DFT results

According to HSE06-D3(BJ)//r²SCAN+rVV10, the reaction NH2* + H2O2 → OOH* + NH3 (surface group's replacement) on NH$_2$/H-terminated AlN(10-10) (one NH$_2$ per surface Al, one H per surface N) (simulation cell of area 0.93 nm²) (remark: not checked against measurements; other bonds change too) has a reaction energy (from the separated reactants to the separated products) of -0.70 eV and a reaction energy (from the separated reactants to the adsorbed products, before desorption) of 0.03 eV.
At the LDA level, 16-formula-unit wurtzite MgO supercell with 8 Be_Mg (one special quasirandom structure, stress-free) (remark: not checked against measurements; the rock-salt cell is probably only metastable; the rock-salt cell is far from its ideal form; the wurtzite cell's phonons weren't tested) shows an energy relative to the rock-salt phase of -53.0 meV per formula unit.
According to HISS, O_i in a-InGaZnO$_4$ (quench rate 3 K/ps) (at a site where it rests at charge 0 as a peroxide ion, with O bonded to Zn at 2.08 Å, Ga at 2.20 Å, Zn at 2.21 Å, and O bonded to Ga at 1.93 Å, In at 2.20 Å, Fermi level at the conduction band minimum, against ½O2) (remark: a learned potential made the glass; not checked against measurements, and a related check on crystals missed; one site in one model; includes a lasting rearrangement of the glass) has a formation energy (charge -2) of -2.24 eV.
According to PBEsol on HSE06 geometries, Bi on La's site in hexagonal La2O3 (space group P-3m1) (charge +1, spin 1/2, about C3v symmetry, nucleus: Bi with 4 O at 2.13 to 2.14 Å, part of the defect, 2.13 Å from the atom with the most spin) (remark: this charge is never the stable one; the isotropic part lacks core polarization) has an isotropic ²⁰⁹Bi hyperfine coupling a of 13889 MHz and an axial ²⁰⁹Bi hyperfine coupling b (A∥ = a + 2b) of 91.6 MHz.
According to r²SCAN+rVV10, the band of the symmetric C-H stretch of CH3 bonded to O (one mode per cell) at the reacting site after the step O-H* + SiMe3(OMe) → O-SiMe2(OMe)* + CH4 on α-cristobalite SiO$_2$(101) slab bearing 4.9 single silanols (≡Si-OH) per square nanometer of surface (simulation cell of 1.6 nm²) (remark: the product may have lower forms) has a mean length of the stretching bonds of 1.093 Å and a Cartesian force constant between the bond's two atoms (along the bond) of 29.9 eV/Å².
According to rev-vdW-DF2, an ordered monolayer of the carboxylic acid C12H24O2 (R-COOH → RCOO* + H*, R = undecyl, H* on a surface anion) on clean (-111) surface of monoclinic ZrO$_2$ (Γ = 2.25 molecules nm⁻², 1/cell) has a number of gauche bonds in the tails of 0 per cell, a mean number of bonds to the surface of 2 per molecule and a mean bond length from the molecule's O to the surface's Zr of 2.21 Å.
According to harmonic transition-state theory on optB88-vdW//rev-vdW-DF2, the reaction H2O* → OH* + H* on Mo(110) precovered with 2.3 (EtCp) per nm² (1.75 nm² cell) (remark: the same calculation in rev-vdW-DF2 missed its lab check on clean surfaces' barriers; any barrier to entering the layer is left out) has a log10 of the reaction probability per collision from the gas (300 °C, if the layer doesn't block it) of -1.3.
According to DD-PBE0 on HSE06 geometries, Pt at an interstitial site in gallium nitride (charge +3, spin 1/2, about C1 symmetry, nucleus: Pt with 6 N at 2.05 to 2.40 Å and 4 Ga at 2.40 to 2.71 Å, part of the defect and with the most spin) (remark: transition-metal guests' couplings missed their lab check; this charge is never the stable one; the orbital term is left out, and may be large) has an axial ¹⁹⁵Pt hyperfine coupling b (A∥ = a + 2b) of 165 MHz.
According to r²SCAN on HSE06 geometries, a pair made of a Mg-on-Al substitution and a Ga-on-Al substitution in theta-alumina (space group No. 12) (charge 0, spin 1/2, on the Al site with 4 O at a mean 1.77 Å and the Al site with 6 O at a mean 1.93 Å, about C1 symmetry, nucleus: O with 2 Al at 1.82 to 1.97 Å and 1 Mg at 2.13 Å, with the most spin) (remark: HSE06, which gave the structure, may spread the hole too far; in a test radical the isotropic part was over 25% off the all-electron value) has an isotropic ¹⁷O hyperfine coupling a of -70.9 MHz and an axial ¹⁷O hyperfine coupling b (A∥ = a + 2b) of -89.0 MHz.
At the rev-vdW-DF2//r²SCAN+rVV10 level, the etch step (*Si)(*SiH)2Si(NH2) + H2O(g) → (*Si)(*SiH)Si(NH2)(OH) + *SiH2 (H2O breaking the Si-Si chain bond) on Si(110), with one H on each top Si atom (1.25 nm² cell) (remark: r2SCAN+rVV10 missed its lab check on barriers) shows an activation barrier (from the adsorbed state) of 2.09 eV, a transition-state energy (relative to the separated reactants) of 1.80 eV and a reverse barrier of 1.40 eV.
According to DD-r²SCAN, N on O's site next to a vacancy of O in monoclinic HfO2 (space group P21/c) (on the O site with 3 Hf neighbours at a mean 2.08 Å and the O site with 3 Hf neighbours at a mean 2.08 Å, net spin 0 μB at charge +3 and 1 μB at charge +2, in a metastable form at charge +3) (remark: a lower electronic state was found; one charge is never the lowest (negative U); the carrier changes its orbital on the way; one vibration describes it poorly; the host also self-traps holes; such barriers missed their lab check, and real ones can be far lower) has a classical capture barrier from the configuration-coordinate curves (hole capture at charge +2) of 0.20 eV and a Marcus capture barrier (hole capture at charge +2) of 0.20 eV.
At the r²SCAN level, a Ga atom (bonded to 4 O; 3.37 Å from the defect) at an O vacancy holding one H (charge +1; as H on metal; the missing O was bonded to 3 Ga; nearest metals Ga at 1.7 Å, Ga at 2.1 Å, Ga at 2.2 Å, Ga at 3.4 Å and Ga at 3.6 Å) in amorphous In-Ga oxide (In:Ga = 1:5) (remark: such values missed their lab check; a learned potential made the glass; the structure isn't a minimum in HSE06) shows a quadrupole coupling C_Q of ⁷¹Ga of -16.1 MHz and a field-gradient asymmetry η of 0.76.
At the LDA on r²SCAN+rVV10 geometries level, the 6-cation-layer free-standing (001) slab of α-PbO$_2$-structured SnO$_2$ (Pbcn) (indexing cell 4.7 × 5.7 × 5.2 Å, surface cell 2×1, HF coverage per face: 3 per 54 Å²) (remark: not checked against measurements; sensitive to the arrangement of H) shows a magnitude of the difference between its faces' vacuum levels of 0.00 eV.
At the r²SCAN+rVV10//rev-vdW-DF2 level, MeCp-precovered Rh(211) (1.7 ligands/nm²) with adsorbed NH$_2$NH (A = 1.78 nm²) (remark: the same calculation in rev-vdW-DF2 missed its lab check on clean surfaces; the layer has a lower arrangement that the search missed; the slab's lower magnetic state isn't used) shows a formation energy (against NH3(g) and H2(g)) of 0.60 eV.
According to r²SCAN, cleavage along the (0001) plane of vanadium disilicide (space group No. 180) (in the C40 form) (remark: this method missed its lab check; r2SCAN probably overstates the clean faces' magnetism; leaves out plastic flow and lattice trapping) has a Griffith mode-I fracture toughness of 1.30 MPa m^0.5.
According to GGA-PBEsol, the Σ51 (117)[1-10] symmetric tilt grain boundary in fcc Cu (strained perpendicular to the boundary plane at 0 K, in-plane lattice constants frozen, 48-site cell, smallest lateral dimension 2.5 Å, interboundary distance 12 Å) (remark: not checked against measurements) has a change in the ideal tensile strength from the perfect crystal's (that being pulled the same way in its smallest cell) of -29.4 %.
According to LAK on r²SCAN geometries, an H atom (neighbours Zn at 1.65 Å (which has 4 O), Ga at 1.69 Å (4 O); nearest O at 2.35 and 2.46 Å) at interstitial H (charge -1; as H on metal; nearest metals Zn at 1.6 Å, Ga at 1.7 Å, Ga at 3.2 Å, Ga at 3.5 Å and Zn at 3.6 Å) in amorphous InGaZnO_x (In/Ga/Zn molar ratio 2/3/1) (remark: such values missed their lab check, which had only other elements; a learned potential made the glass; usually not the lowest form at this charge) has a quadrupole coupling C_Q of ²H of 0.091 MHz and a field-gradient asymmetry η of 0.14.
According to r²SCAN on HSE06 geometries, Rh on Si's site in beta-Si3N4 (space group P63/m) (charge -1, spin 1, about C1 symmetry, nucleus: Si with 4 N at 1.68 to 1.77 Å, 2.85 Å from the atom with the most spin) has a net spin on the atom (in its Voronoi cell) of 0.005 electrons.
According to harmonic transition-state theory on optB88-vdW//rev-vdW-DF2, the bond scission of adsorbed SiCl$_3$CH$_3$ that gives SiCl$_2$CH$_3$* and Cl* on cobalt (0001) (remark: the same calculation in rev-vdW-DF2 missed its lab check on barriers; further bonds break past the saddle) has a log10 of the forward rate constant in s⁻¹ (200 °C) of 6.0, a log10 of the forward rate constant in s⁻¹ (300 °C) of 7.1, a log10 of the forward rate constant in s⁻¹ (400 °C) of 7.9, a log10 of the backward rate constant in s⁻¹ (300 °C, per site at unit coverages) of -4.9 and a log10 of the reaction probability per collision from the gas (300 °C) of -4.1.
At the r²SCAN+rVV10 level, the reaction SiHCl3(g) → SiCl3* + H* (dissociative adsorption; SiCl3 goes to the Sn atom and H to the Ge atom) at the two atoms of one dimer (bare Ge and bare Sn) on otherwise hydrogen-terminated Ge(001) 2x1 surface (surface supercell of 2.56 nm²) shows a Si-Sn distance at the transition state (a bond that the reaction forms) of 2.95 Å, a H-Ge distance at the transition state (a bond that the reaction forms) of 1.74 Å, a Si-H distance at the transition state (a bond that the reaction breaks) of 1.66 Å and a lower bound on the transition state's imaginary frequency of 84 cm-1.
According to HSE06//r²SCAN+rVV10, 4H-SiC(11-20), clean before adsorbing 22.4 F nm⁻² (cell area 1.07 nm²) (remark: a rebuilt layer, which a real surface needn't reach; r2SCAN+rVV10 missed its lab check on level shifts) has a shift of the vacuum level from the unmodified surface (against the potential deep in the slab) of 1.78 eV.
According to r²SCAN with semicore states, an O atom (bonded to 3 Ga at 1.83 to 1.98 Å) in amorphous gallium zinc oxide with an atomic Ga:Zn ratio of 2:1 (quenched sample no. 5, free of defects) (remark: such values missed their lab check; a learned potential made the glass) has a quadrupole coupling C_Q of ¹⁷O of 4.53 MHz.
According to harmonic transition-state theory on RPBE//rev-vdW-DF2, HCOOH* → CHOH* + O* on Ru(0001) at a DMPD precoverage of 1.3 nm⁻² (1.59 nm² cell, dmpd: 2,4-dimethylpentadienyl) (remark: an adsorbed state may be short-lived) has a log10 of the backward rate constant in s⁻¹ (300 °C, per site at unit coverages) of 5.4.
At the RPBE level, Cl grain-boundary diffusion in fcc Ag along the Σ5 (310)[001] symmetric tilt boundary (remark: the same calculation in r2SCAN missed its lab check) shows an energy of the substitutional Cl above the most stable state of Cl there of 0.00 eV, an energy of the pair of substitutional Cl and a vacancy on Ag sites above the most stable state of Cl there of 0.07 eV and an energy of the Cl interstitial or interstitialcy above the most stable state of Cl there of 0.24 eV.
At the r²SCAN level, zirconium nitride (space group No. 225) ([100] tensile test at a constant confining pressure of 4 GPa, other stresses relaxed, stress and strain measured from the hydrostatically compressed state) shows a lowest phonon frequency (over a small supercell's wavevectors without the translations, negative if imaginary, at 7.5% tensile strain) of 2.35 THz.
At the HISS level, an O vacancy with added N near the interface of monoclinic HfO2(001) on amorphous SiO2 (0.8 Å into the monoclinic HfO2 from interface 2) (remark: one site in one model; includes a wider rearrangement of the stack; the same calculation in HSE06 missed its lab check) shows a transition level above valence band of monoclinic HfO2 (+3/+2) of 2.37 eV and a transition level above valence band of monoclinic HfO2 (+2/+1) of 3.06 eV.
At the r²SCAN+rVV10 level, the reaction NH3(g) + H* → NH2* + H2(g) (exchange with a surface group; the molecule's H atom bonds to the surface group's H atom, and the rest of the molecule stays on the surface) at a surface In atom on H-precovered InN(0001) (θ_H = 0.75 ML, cell area 1.30 nm²) (remark: not checked against measurements) shows an adsorption energy before reaction (negative if bound) of -1.64 eV, a reaction energy (from the separated reactants to the separated products) of -0.53 eV, a reaction energy (from the separated reactants to the adsorbed products, before desorption) of -0.60 eV and a desorption energy of the gaseous product of 0.07 eV.
At the rev-vdW-DF2//r²SCAN+rVV10 level, the reaction O-H* + InMe3 → O-InMe2* + CH4 (first ligand exchange) on hydroxylated wurtzite ZnO(10-10), with 3.0 terminal OH, 3.0 bridging OH and 3.0 H2O per nm² (1.34 nm² cell) (remark: not checked against measurements) shows a reaction energy (from the separated reactants to the separated products) of -1.90 eV, a reaction energy (from the separated reactants to the adsorbed products, before desorption) of -2.09 eV and a desorption energy of the gaseous product of 0.19 eV.
According to PBEsol on rescaled r²SCAN geometries, phosphorus trapped by the silicon vacancy in cobalt disilicide (space group No. 225) (P with 4 Co and 6 Si neighbors) (remark: not checked against measurements) has a binding energy of interstitial P to the vacancy (positive if they attract, without zero-point energy) of 3.50 eV and a binding energy of interstitial P to the vacancy (positive if they attract, with zero-point energy from r2SCAN) of 3.50 eV.
According to optB86b-vdW, a bilayer of ZrSSe (S-Zr-Se from the bottom) on SnS2 in AbC BcA stacking (sites lettered from the bottom, anions in capitals, strained to a common lattice) (remark: not checked against measurements; sensitive to the choice of valence shells) has an energy relative to AbC AbC stacking of 19.75 meV per unit cell and an interlayer spacing between the facing atomic planes of 3.035 Å.
According to r²SCAN+rVV10//rev-vdW-DF2, SiCl$_3$F* dissociation to SiCl$_3$* and F* on C54-phase TiSi$_2$(131) with mixed Si/Ti termination (indexed with a < b < c) (remark: not checked against measurements) has a reaction energy (each species adsorbed separately) of -1.89 eV.
According to harmonic transition-state theory on rev-vdW-DF2, the reaction Ir(EtCp)(chd)* → Ir(EtCp)* + chd* on Ir(111) precovered with 5.6 NH per nm² (1.61 nm² cell, chd: 1,3-cyclohexadiene) (remark: this method missed its lab check on clean surfaces' barriers; the layer rearranges into a lower form than its reference; the surface itself rearranges; counts from the reactant's rearranged layer; the top may be too high, as its layer is in a higher form than the reactant's; the search may have missed a lower arrangement of the layer; DFT didn't follow the whole path; may be too fast, as any rise to the separated fragments isn't counted) has a log10 of the forward rate constant in s⁻¹ (200 °C) of -10.7, a log10 of the forward rate constant in s⁻¹ (300 °C) of -6.5 and a log10 of the forward rate constant in s⁻¹ (400 °C) of -3.5.